Computed values

Task: estimate the PBE result for the (100) surface of GaAlTeO6 in P-421m (9.1 Å film).
Answer: surface energy γ 1.10 J/m²

Task: estimate the PET-OMat-S (machine-learned potential) result for the (111) fluorite-type NiSi2 surface (9.4-Å-thick slab).
Answer: surface energy γ 1.12 J/m²